Calculated properties

Sn3HgPb2S6 (P-31m)
functional: HISS+SOC
remark: doubtful: the cell and its end members may not have kept one structure
alloy formation enthalpy from the P-3m1 parent compounds SnHgS2 and SnPbS2: 67.59 meV atom⁻¹

Sn3Hg2PbS6 (P-31m)
functional: HSE06
remark: doubtful: the cell and its end members may not have kept one structure
alloy formation enthalpy from the P-3m1 parent compounds SnHgS2 and SnPbS2: 86.16 meV atom⁻¹